DFT results

- lanthanum tin oxide (LaSnO) (P4/nmm, no. 129): DFT (r2SCAN) E_form -2.4 eV atom⁻¹
- AlBNAs (P3m1, no. 156): PET-MAD-S 1.6 (machine-learned potential) E_form -0.4 eV atom⁻¹
- hafnium tin nitride (Hf₅SnN₈) (F4̄3m, no. 216): hybrid DFT (HSE06) E_form -1.4 eV atom⁻¹
- silver iron gallium telluride (AgFe₂GaTe₄) (Aem2, no. 39): BEEF-vdW (remark: not the ground state; doubtful: it includes the strain energy of another functional's geometry) E_form 0.0 eV atom⁻¹